## 4H-SiC, nitrogen-silicon pair (N_i–Si_C), 4H phase, q = +1, C lattice site with 4 C–Si distances of 1.88–1.90 Å
r2SCAN results
remark: such values missed their lab check
initial-state C 1s BE shift vs. pristine bulk (one atom, 2.4 Å from defect center): 1.90 eV
initial-state C 1s core-level binding-energy shift relative to the perfect crystal (single atom 3.0 Å from the defect center, lower value of the 2 inequivalent sites at that distance): 0.17 eV
initial-state C 1s core-level shift (CLS, binding-energy scale) from pristine bulk for one atom in the shell 3.0 Å from the defect center, higher in value of the shell's 2 site classes: 0.40 eV
initial-state C 1s BE shift vs. pristine bulk (one atom, 3.2 Å from defect center): 0.64 eV
C 1s BE shift vs. the defect-free crystal in the initial-state approximation (single atom 3.3 Å from the defect centre, 3rd highest in value of 3 environments at this distance): 0.03 eV
initial-state C 1s core-level binding energy shift relative to the pristine crystal for an atom 3.3 Å from the defect center (2nd highest value among 3 inequivalent site types at that distance): 0.21 eV